DFT results

Task: estimate the HSE06 result for V_As + F near the Al$_2$O$_3$/In$_{0.5}$Ga$_{0.5}$As(001) interface with cation termination (depth 4.9 Å in In$_{0.5}$Ga$_{0.5}$As from interface 1, upper cation-terminated In$_{0.5}$Ga$_{0.5}$As(001)/Al$_2$O$_3$ interface) (remark: one site in one model; this method missed its lab check).
Answer: A$_{iso}$(69Ga) of the atom with the highest spin population, q = +1 2236.0 MHz

Task: estimate the HSE06 result for an H-containing As vacancy near the interface of Al$_2$O$_3$ on an Ga-terminated GaAs(001) surface (depth 1.7 Å in GaAs from interface 1, upper cation-terminated GaAs(001)/Al$_2$O$_3$ interface) (remark: one site in one model; the passivant doesn't stay bonded at the defect; its depth differs with its charge; this method missed its lab check).
Answer: A$_{iso}$(69Ga) of the atom with the highest spin population, q = +3 2023.7 MHz

Q: What does HSE06 give for a V_N–F complex near the Si$_3$N$_4$/polar Al$_{0.25}$Ga$_{0.75}$N interface (site in Al$_{0.25}$Ga$_{0.75}$N, distance to interface 1 = 3.9 Å, Al$_{0.25}$Ga$_{0.75}$N(0001) metal face next to Si$_3$N$_4$) (remark: one site in one model; this method missed its lab check)?
A: The A$_{iso}$(69Ga) of the atom with the highest spin population, q = +1 is 2118.3 MHz.

Task: estimate the HSE06 result for an N vacancy near the pseudomorphic Al$_{0.5}$Ga$_{0.5}$N/GaN(0001) interface (6.0 Å into Al$_{0.5}$Ga$_{0.5}$N from interface 1, the Ga-polarity (0001) surface of GaN adjoining Al$_{0.5}$Ga$_{0.5}$N, 2 Al + 2 Ga first neighbours) (remark: one site in one model; this method missed its lab check).
Answer: A$_{iso}$(69Ga) of the atom with the highest spin population, q = 0 1696.9 MHz

Task: estimate the HSE06 result for a near-interface Ga vacancy, SiO$_2$ on the polar faces of GaN (0.6 Å into GaN from interface 1, Ga-face GaN (0001) / SiO$_2$, mixed 3 N, 1 O coordination) (remark: one site in one model; the carrier is trapped on other atoms nearby; this method missed its lab check).
Answer: A$_{iso}$(69Ga) of the atom with the highest spin population, q = 0 3685.0 MHz